Simulation summary

crystal, system, method, remark, result
a-In–Ga–Zn–O with cation ratio In:Ga:Zn = 4:1:1, "In atom (bonded to 6 O; 3.02 Å from the defect) at interstitial H (charge +1; as a hydroxyl; nearest metals Ga at 2.6 Å, In at 2.6 Å, In at 2.8 Å, In at 3.0 Å and In at 3.3 Å)", r²SCAN, "such values missed their lab check, which had only other elements; a learned potential made the glass; the structure isn't a minimum in HSE06; includes a lasting rearrangement of the glass", C_Q(¹¹⁵In) 159 MHz; electric-field-gradient (EFG) asymmetry η 0.57
a-In–Ga–Zn–O with cation ratio In:Ga:Zn = 1:1:4, "In atom (bonded to 6 O; 3.90 Å from the defect) at interstitial H (charge -1; as H on metal; nearest metals Zn at 1.6 Å, Zn at 1.7 Å, Ga at 3.0 Å, Ga at 3.1 Å and Zn at 3.6 Å)", r²SCAN, "such values missed their lab check, which had only other elements; a learned potential made the glass; usually not the lowest form at this charge; the sign means little, as η is near 1", C_Q(¹¹⁵In) -227 MHz; electric-field-gradient (EFG) asymmetry η 0.98
amorphous In-Ga oxide (In:Ga = 1:2), "In atom (bonded to 5 O; 3.13 Å from the defect) at an O vacancy (charge +2; the missing O was bonded to 3 Ga; nearest metals Ga at 1.8 Å, Ga at 2.1 Å, Ga at 2.8 Å, In at 3.1 Å and Ga at 3.5 Å)", HSE06 on r2SCAN geometries, "such values missed their lab check, which had only other elements; a learned potential made the glass", C_Q(¹¹⁵In) 359 MHz
non-crystalline In-Zn oxide of metal composition In:Zn = 1:1, "In atom (bonded to 6 O at 2.07 to 2.39 Å), defect-free, quenched sample 7", LAK on r2SCAN geometries, "such values missed their lab check, which had only other elements; a learned potential made the glass", C_Q(¹¹⁵In) 170 MHz
non-crystalline In-Ga oxide of metal composition In:Ga = 1:1, "In atom (bonded to 6 O; 3.88 Å from the defect) at an O vacancy (charge 0; the missing O was bonded to 3 In and 1 Ga; nearest metals In at 1.6 Å, In at 2.0 Å, Ga at 2.4 Å, In at 2.4 Å and In at 3.7 Å)", HSE06 on r2SCAN geometries, "such values missed their lab check, which had only other elements; a learned potential made the glass", C_Q(¹¹⁵In) -82 MHz
amorphous In-Ga oxide (In:Ga = 2:1), "In atom (bonded to 5 O; 3.58 Å from the defect) at interstitial H (charge -1; as a hydroxyl; nearest metals Ga at 2.3 Å, Ga at 2.4 Å, In at 2.6 Å, In at 2.8 Å and Ga at 3.0 Å)", HSE06 on r2SCAN geometries, "such values missed their lab check, which had only other elements; a learned potential made the glass; it may ionize in a larger cell; metals trap two of the electrons, and in HSE06 such forms are almost never as stable as charge +1; includes a lasting rearrangement of the glass", C_Q(¹¹⁵In) 305 MHz
amorphous In-Ga-Zn oxide (In:Ga:Zn = 3:2:1), "In atom (bonded to 6 O; 3.59 Å from the defect) at an O vacancy (charge 0; the missing O was bonded to 1 In, 2 Ga and 1 Zn; nearest metals Ga at 1.8 Å, In at 1.8 Å, Zn at 2.5 Å, Ga at 2.5 Å and Ga at 3.5 Å)", HSE06 on r2SCAN geometries, "such values missed their lab check, which had only other elements; a learned potential made the glass", C_Q(¹¹⁵In) 145 MHz
a-In–Ga–Zn–O with cation ratio In:Ga:Zn = 3:1:1, "In atom (bonded to 6 O; 3.95 Å from the defect) at an O vacancy holding one H (charge +1; as H on metal; the missing O was bonded to 3 In and 1 Zn; nearest metals In at 2.1 Å, In at 2.2 Å, Zn at 2.2 Å, In at 2.4 Å and Ga at 2.9 Å)", LAK on r2SCAN geometries, "such values missed their lab check, which had only other elements; a learned potential made the glass", C_Q(¹¹⁵In) 120 MHz
non-crystalline In-Zn oxide of metal composition In:Zn = 1:5, "In atom (bonded to 5 O; 2.59 Å from the defect) at interstitial H (charge -1; as a hydroxyl; nearest metals Zn at 2.3 Å, Zn at 2.3 Å, Zn at 2.5 Å, Zn at 2.5 Å and In at 2.6 Å)", HSE06 on r2SCAN geometries, "such values missed their lab check, which had only other elements; a learned potential made the glass; it may ionize in a larger cell; metals trap two of the electrons, and in HSE06 such forms are almost never as stable as charge +1", C_Q(¹¹⁵In) -295 MHz
non-crystalline In-Zn oxide of metal composition In:Zn = 5:1, "In atom (with a share of the trapped electrons; neighbours O at 2.10, 2.17 and 2.24 Å; nearest metal In at 2.78 Å; 3.39 Å from the defect) at an O vacancy holding one H (charge -1; as H on metal; the missing O was bonded to 3 In; nearest metals In at 1.9 Å, In at 2.0 Å, In at 3.4 Å, In at 3.5 Å and Zn at 3.5 Å)", r²SCAN, "such values missed their lab check, which had only other elements; a learned potential made the glass; it may ionize in a larger cell; metals trap two of the electrons, and in HSE06 such forms are almost never as stable as charge +1; the sign means little, as η is near 1", C_Q(¹¹⁵In) -416 MHz; electric-field-gradient (EFG) asymmetry η 0.98
In2O3 with an amorphous structure, "In atom (bonded to 6 O; 3.91 Å from the defect) at an O vacancy holding one H (charge -1; as H on metal; the missing O was bonded to 3 In; nearest metals In at 1.7 Å, In at 1.9 Å, In at 2.2 Å, In at 3.3 Å and In at 3.7 Å)", r²SCAN, "such values missed their lab check, which had only other elements; a learned potential made the glass; the structure isn't a minimum in HSE06; it may ionize in a larger cell; metals trap two of the electrons, and in HSE06 such forms are almost never as stable as charge +1", C_Q(¹¹⁵In) 262 MHz; electric-field-gradient (EFG) asymmetry η 0.45
amorphous In-Ga-Zn oxide (In:Ga:Zn = 10:1:1), "In atom (bonded to 5 O at 2.04 to 2.55 Å), defect-free, quenched sample 7", r2SCAN with semicore states, "such values missed their lab check, which had only other elements; a learned potential made the glass", C_Q(¹¹⁵In) 314 MHz
amorphous In-Zn oxide (In:Zn = 1:2), "In atom (bonded to 5 O; to 4 O without the defect; 3.92 Å from the defect) at interstitial H (charge -1; as H on metal; nearest metals Zn at 1.6 Å, In at 2.2 Å, Zn at 2.4 Å, In at 3.1 Å and Zn at 3.1 Å)", r²SCAN, "such values missed their lab check, which had only other elements; a learned potential made the glass; usually not the lowest form at this charge", C_Q(¹¹⁵In) 150 MHz; electric-field-gradient (EFG) asymmetry η 0.74
amorphous In-Zn oxide (In:Zn = 1:3), "In atom (bonded to 6 O at 2.14 to 2.32 Å), defect-free, quenched sample 7", r2SCAN with semicore states, "such values missed their lab check, which had only other elements; a learned potential made the glass", C_Q(¹¹⁵In) 90 MHz
non-crystalline In-Zn oxide of metal composition In:Zn = 2:1, "In atom (bonded to 6 O; 3.21 Å from the defect) at interstitial H (charge -1; as H on metal; nearest metals In at 1.9 Å, In at 2.0 Å, Zn at 2.9 Å, In at 3.1 Å and In at 3.1 Å)", LAK on r2SCAN geometries, "such values missed their lab check, which had only other elements; a learned potential made the glass; usually not the lowest form at this charge", C_Q(¹¹⁵In) -282 MHz
amorphous InGaZnO4 (cooled at 3 K/ps), "In atom (bonded to 6 O at 2.09 to 2.33 Å), defect-free, quenched sample 6", LAK on r2SCAN geometries, "such values missed their lab check, which had only other elements; a learned potential made the glass", C_Q(¹¹⁵In) 217 MHz
amorphous In-Ga-Zn oxide (In:Ga:Zn = 1:2:1), "In atom (bonded to 4 O; to 5 O without the defect; 2.44 Å from the defect) at an O vacancy (charge +2; the missing O was bonded to 2 In and 1 Ga; nearest metals Ga at 2.4 Å, In at 2.4 Å, In at 2.4 Å, Zn at 3.0 Å and In at 3.6 Å)", HSE06 on r2SCAN geometries, "such values missed their lab check, which had only other elements; a learned potential made the glass", C_Q(¹¹⁵In) -332 MHz
non-crystalline In-Ga oxide of metal composition In:Ga = 3:1, "In atom (bonded to 6 O; 3.29 Å from the defect) at interstitial H (charge -1; as H on metal; nearest metals In at 1.8 Å, Ga at 2.1 Å, In at 2.7 Å, In at 2.9 Å and In at 3.3 Å)", LAK on r2SCAN geometries, "such values missed their lab check, which had only other elements; a learned potential made the glass; usually not the lowest form at this charge", C_Q(¹¹⁵In) -185 MHz
a-In–Ga–Zn–O with cation ratio In:Ga:Zn = 1:3:2, "In atom (with a share of the trapped electrons; neighbours O at 2.07, 2.19 and 2.20 Å; nearest metal Ga at 2.54 Å; 2.72 Å from the defect) at interstitial H (charge -1; as a hydroxyl; nearest metals Ga at 2.4 Å, Ga at 2.7 Å, Ga at 2.7 Å, In at 2.7 Å and In at 2.8 Å)", LAK on r2SCAN geometries, "such values missed their lab check, which had only other elements; a learned potential made the glass; metals trap two of the electrons, and in HSE06 such forms are almost never as stable as charge +1", C_Q(¹¹⁵In) -461 MHz; electric-field-gradient (EFG) asymmetry η 0.05
a-In–Ga–Zn–O with cation ratio In:Ga:Zn = 2:3:1, "In atom (bonded to 5 O; 3.98 Å from the defect) at an O vacancy (charge 0; the missing O was bonded to 3 In and 1 Ga; nearest metals In at 1.7 Å, In at 2.3 Å, Ga at 2.5 Å, Ga at 2.8 Å and In at 2.8 Å)", r²SCAN, "such values missed their lab check, which had only other elements; a learned potential made the glass", C_Q(¹¹⁵In) 187 MHz; electric-field-gradient (EFG) asymmetry η 0.50
a-In–Ga–Zn–O with cation ratio In:Ga:Zn = 2:1:3, "In atom (bonded to 5 O; 3.93 Å from the defect) at interstitial H (charge -1; as a hydroxyl; nearest metals Zn at 2.3 Å, Zn at 2.4 Å, Zn at 2.5 Å, Zn at 2.6 Å and In at 2.8 Å)", HSE06 on r2SCAN geometries, "such values missed their lab check, which had only other elements; a learned potential made the glass; metals trap two of the electrons, and in HSE06 such forms are almost never as stable as charge +1; includes a lasting rearrangement of the glass", C_Q(¹¹⁵In) 413 MHz